DFT results

free-standing (001) slab of tetragonal (P42/nmc) Hf<sub>0.5</sub>Zr<sub>0.5</sub>O<sub>2</sub> with 4 cation layers, indexed on a 3.6 × 3.6 × 5.2 Å cell, Hf and Zr in alternate planes, in-plane lattice relaxed, with areas as cut, bare by r2SCAN on r2SCAN+rVV10 geometries (remark: not checked against measurements; the film left that phase as it relaxed, and what it became depends on the search) → surface excess energy per unit area relative to the parent crystal, averaged over both sides 0.925 J/m^2, relative energy with the bulk monoclinic (P21/c) phase set to zero 483.8 meV per cation, absolute value of the vacuum-level discontinuity across the film 0.00 eV
a free-standing (111) film of 5 cation layers cut from cubic P-43m HfO2, with 2 H2O taken up on each face per 44 Å² cell by r2SCAN+rVV10 (remark: not checked against measurements; the film left that phase as it relaxed, and what it became depends on the search) → surface excess energy per unit area relative to the parent crystal and gaseous H<sub>2</sub>O at 0 K, averaged over both sides 0.276 J/m^2, total energy referenced to the bulk monoclinic (P21/c) crystal and isolated H<sub>2</sub>O molecules at T = 0 K 228.7 meV per cation
free-standing (100) slab of tetragonal (P42/nmc) ZrO<sub>2</sub> with 6 cation layers, indexed with a = 3.6 Å, b = 3.6 Å, c = 5.2 Å, no adsorbates by LDA on r2SCAN+rVV10 geometries (remark: not checked against measurements; the film left that phase as it relaxed, and what it became depends on the search) → surface excess energy per unit area relative to the parent crystal, averaged over both sides 1.406 J/m^2, relative energy with the bulk monoclinic (P21/c) phase set to zero 601.9 meV per cation, absolute value of the vacuum-level discontinuity across the film 0.00 eV
isolated ZnO(0001) slab of 5 cation planes built from the P6_3mc wurtzite phase, bare, faces named by its polarization as cut by r2SCAN on r2SCAN+rVV10 geometries (remark: not checked against measurements; the film left that phase as it relaxed, and what it became depends on the search) → surface excess energy per unit area relative to the parent crystal, averaged over both sides 1.495 J/m^2, E<sub>rel</sub> (ref. bulk WZ, P63mc) 337.5 meV per cation, vacuum level offset ΔE<sub>vac</sub> (positive polar face minus negative polar face) -0.02 eV
β-Ga<sub>2</sub>O<sub>3</sub>(010) slab in vacuum (3 cation layers, bulk space group C2/m), indexed with a = 12.2 Å, b = 3.0 Å, c = 5.8 Å, no adsorbates by one-shot HSE06 on r2SCAN+rVV10 orbitals and geometries (remark: not checked against measurements; the film left that phase as it relaxed, and what it became depends on the search) → surface excess energy per unit area relative to the parent crystal, averaged over both sides 0.917 J/m^2, energy relative to the bulk β (C2/m) phase 659.7 meV per cation
free-standing (10-11) film of 3 cation layers cut from hexagonal (P-3m1) La2O3, indexed with a = 3.9 Å, b = 3.9 Å, c = 6.1 Å, no adsorbates by HSE06 on r2SCAN+rVV10 geometries (remark: not checked against measurements; the film left that phase as it relaxed, and what it became depends on the search) → surface excess energy per unit area relative to the parent crystal, averaged over both sides 1.053 J/m^2, energy relative to the bulk hexagonal (P-3m1) phase 599.2 meV per cation, absolute value of the vacuum-level discontinuity across the film 0.88 eV